Crystal, Space group, System, Method, Remark, Cell spin magnetic moment [μB], Maximum site-projected spin moment [μB]
NaUO4, R-3m, "neutral O vacancy (4-fold site), 24-atom cell", HSE06 hybrid DFT, -, 2, 0.436
scheelite-type BaWO4, I41/a, "manganese dopant on a tungsten site (Mn_W), 1 in 4", BEEF-vdW, -, 1, 0.789
RbAuCl4, C2/c, "platinum dopant on a gold site (Pt_Au), 1 in 6", r2SCAN+rVV10, -, 1, 0.510
Ti3Ni4As4, I-42m, "tin dopant on an arsenic site (Sn_As) (site 2 of 2), 1 in 12", TM, "doubtful: the moment doesn't fit the electron count, so bands are partly filled on this k-mesh", 0.779, 0.136
AgCl, R3m, "sulfur dopant on a chlorine site (S_Cl) (site 2 of 4), 1 in 16", DFT (PBEsol), "doubtful: the moment doesn't fit the electron count, so bands are partly filled on this k-mesh", 0.555, 0.132
6H-ZnS, P63mc, "nickel dopant on a zinc site (Ni_Zn) (site 2 of 3), 1 in 18", PBE0, -, 2, 1.461
Ga4Al3N3P4, Cm, "S substituting for N (next to 4 Al), 1 in 9", HSE06 hybrid DFT, doubtful, 0.500, 0.020
HgZn3Se4, P3m1, "silver dopant on a mercury site (Ag_Hg), 1 in 4", r2SCAN meta-GGA, "doubtful: the moment doesn't fit the electron count, so bands are partly filled on this k-mesh", 0.556, 0.095